Task: estimate the r2SCAN result for Sc6Ni3P4S2 (Cmcm).
Answer: formation energy from the elements -1.57 eV per atom

Task: estimate the an optimally tuned hybrid (PBE-based, with a spin-orbit correction) result for layered Cs3Sb2I9.
Answer: calculated smallest vertical gap minus fundamental gap at the optimally tuned hybrid level 0.02 eV

Task: estimate the PET-MAD, harmonic, on a structure that the potential relaxed and DFT didn't result for LaY2GaO6 (Cmc2_1).
Answer: lowest Γ-point optical phonon frequency from a machine-learned potential (negative if imaginary) 70 cm-1, highest Γ-point phonon frequency without LO-TO splitting (machine-learning potential) 654 cm-1, lowest phonon frequency at cell-doubling wavevectors from a machine-learning potential (negative if imaginary) 45 cm-1, largest imaginary phonon frequency from a machine-learning potential (given as negative, 0 if none) 0 cm-1, MLIP maximum phonon frequency 662 cm-1 and average phonon frequency from a machine-learning interatomic potential 313 cm-1

Q: What does PBEsol give for Li4ZnTi8V4N17 (I4/m)?
A: The volumetric mass density is 5.09 g/cm³, the formation energy with respect to competing phases is 69 meV/atom and the DOS at E_F is 0.30 per eV per atom.